LAK on r2SCAN geometries run on amorphous InGaZnO4 (a-InGaZnO4), In atom (bonded to 5 O; 2.92 Å from the defect) at interstitial H (charge +1; as a hydroxyl; nearest metals Zn at 2.4 Å, Ga at 2.5 Å, In at 2.8 Å, In at 2.9 Å and Zn at 2.9 Å) (remark: such values missed their lab check, which had only other elements; a learned potential made the glass; includes a lasting rearrangement of the glass) finished: C_Q (e²qQ/h) of ¹¹⁵In = 297 MHz
PBEsol ΔSCF on r2SCAN+rVV10 geometries run on (101)-oriented α-cristobalite SiO2 with a single-silanol surface concentration of 4.9 × 10¹⁴ cm⁻², C atom (in C7H15N2, which has no bond to the surface; bonded to 3 H and N; one of 2 alike) of reacted N,N'-dimethyl-2,4-pentanediimine (enamine) (turned into C7H15N2 (with H from the slab, with no bond to the surface)), surface coverage 0.61 nm⁻² (remark: its lab check passed, but had no case like this; other products may be lower) finished: C 1s binding energy (referenced to the vacuum level of the adsorbate-free surface, calibrated to one measured line) = 291.66 eV